Calculated properties

PtAg3 [Pm-3m], Zn-for-Ag substitution, 1 in 24; vdW-DF-cx (remark: doubtful: it includes the strain energy of another functional's geometry); ΔE_sub: -0.9 eV